First-principles data

1. intermetallic YSc2Al6 (space group P6/mmm), (10-10) surface, 20.1 Å film: r²SCAN+SOC (remark: doubtful: it includes the strain energy of another functional's geometry) E_surf 1.34 J/m^2
2. LaAuAsH (space group P3m1), (11-20) surface, 13.0 Å film: r2SCAN (remark: doubtful: it includes the strain energy of another functional's geometry) E_surf 0.71 J/m^2
3. vanadium dioxide (space group P-1), (100) surface, 4.6 Å film: PBEsol E_surf 1.12 J/m^2
4. Tl3SeF (space group P2_1/m), (010) surface, 6.3 Å film: r2SCAN E_surf 0.23 J/m^2
5. Co3PdNi2 (space group P3m1), (11-20) surface, 7.6 Å film: SOGGA (remark: doubtful: it includes the strain energy of another functional's geometry) E_surf 2.50 J/m^2
6. intermetallic MnFe2Ni3 (space group Amm2), (010) surface, 6.9 Å film: HISS (remark: doubtful: it includes the strain energy of another functional's geometry) E_surf 1.32 J/m^2
7. intermetallic Mg3Zn2In (space group P4/mmm), (110) surface, 6.9 Å film: LDA (VWN) (remark: doubtful: it includes the strain energy of another functional's geometry) E_surf 0.83 J/m^2
8. intermetallic Cu5Al (space group P-62m), (10-10) surface, 15.3 Å film: HSE06 (remark: doubtful: it includes the strain energy of another functional's geometry) E_surf 1.60 J/m^2
9. hafnium titanium molybdenum nitride (Hf2TiMoN2) (space group Amm2), (010) surface, 14.9 Å film: r²SCAN+D3(BJ)-ATM+SOC E_surf 2.83 J/m^2
10. intermetallic NiCu2Al2 (space group Cm), (010) surface, 5.3 Å film: vdW-DF3-opt2 (remark: doubtful: it includes the strain energy of another functional's geometry) E_surf 1.91 J/m^2
11. intermetallic Pt2Pd5 (space group C2/m), (001) surface, 12.2 Å film: PBEsol E_surf 2.05 J/m^2
12. AuCu2SiS4 (space group I-42m), (100) surface, 13.4 Å film: HSE06 (remark: doubtful: it includes the strain energy of another functional's geometry) E_surf 0.42 J/m^2